Q: What does r2SCAN+rVV10 give for Ba2IrCuN in P4/mmm, No. 123?
A: The occupation n_5p per Ba atom is 5.9, the occupied Ba 5p band center relative to the Fermi level is -13.67 eV, the occupation n_5d per Ir atom is 7.8, the occupied Ir 5d band center relative to the Fermi level is -2.83 eV, the occupation n_3d per Cu atom is 9.9 and the occupied Cu 3d band center relative to the Fermi level is -2.57 eV.

Task: estimate the r2SCAN+rVV10 result for Ba6BiSb2At3 in C2/m, No. 12.
Answer: occupation n_5s per Sb atom 1.8, occupied Sb 5s band centre relative to the VBM -7.38 eV, occupation n_5p per Sb atom 5.0, occupied Sb 5p band centre relative to the VBM -0.55 eV, occupation n_6p per At atom 5.7 and occupied At 6p band centre relative to the VBM -3.48 eV

Q: What does DFT-r2SCAN give for Ni4Al3Ge in R3, No. 146?
A: The occupation n_3d per Ni atom is 8.9, the occupied Ni 3d band center relative to the Fermi level is -2.62 eV, the occupation n_3p per Al atom is 2.4, the occupied Al 3p band center relative to the Fermi level is -4.74 eV, the occupation n_4s per Ge atom is 1.3 and the occupied Ge 4s band center relative to the Fermi level is -9.97 eV.

Q: What does r2SCAN+U give for PbNiF6 in R-3, No. 148?
A: The occupation n_6s per Pb atom is 0.8, the occupied Pb 6s band centre relative to the VBM is -7.27 eV, the occupation n_6p per Pb atom is 0.6, the occupied Pb 6p band centre relative to the VBM is -3.97 eV, the occupation n_3d per Ni atom is 8.1 and the occupied Ni 3d band centre relative to the VBM is -1.38 eV.